Simulation summary

Crystal  Symmetry  Case  Functional  Result
Co-Ni compound Co5Ni  Cmmm  +1.6% [100] uniaxial strain, lateral dimensions fixed  SevenNet-0 (machine-learned potential)  energy relative to the unstrained cell 1.757 meV/atom; uniaxial stress, positive in tension 3.304 GPa
NiO  R-3m  +1.5% uniaxial strain along [1-100]  PET-OMat-S (machine-learned potential)  energy relative to the unstrained cell 1.380 meV/atom; uniaxial stress, positive in tension 3.273 GPa
FeLiBr2I2  C2  +1.5% (001) biaxial strain, out-of-plane dimension fixed  SevenNet-0 (machine-learned potential)  energy relative to the unstrained cell 0.884 meV/atom; mean in-plane stress, positive in tension 0.238 GPa
W3S2Se4  P3m1  +1.5% [11-20] uniaxial strain, lateral dimensions fixed  PET-MAD-S 1.6+D3(BJ) (machine-learned potential)  energy relative to the unstrained cell 2.825 meV/atom; uniaxial stress, positive in tension 2.940 GPa